* FePtO3 (Cmmm): r2SCAN-L (remark: doubtful) electronic density of states near the Fermi level (within about 0.4 eV) 0.427 states/eV per atom, spin polarization around the Fermi energy -84.48 %
* L12 TaCo3 (Pm-3m), Pb incorporated on the Ta sublattice, substitution level 1/8: r2SCAN+rVV10 electronic density of states near the Fermi level (within about 0.4 eV) 0.874 states/eV per atom
* PdAu3In2 (C2/m): HSE12s electronic density of states near the Fermi level (within about 0.4 eV) 0.246 states/eV per atom
* PtNi3 (P6_3/mmc), Mn incorporated on the Ni sublattice, substitution level 1/18: r2SCAN electronic density of states near the Fermi level (within about 0.4 eV) 1.071 states/eV per atom, spin polarization around the Fermi energy -69.63 %, total magnetization of the cell 19.89 μ_B, largest local magnetic moment (spin contribution) 3.811 μ_B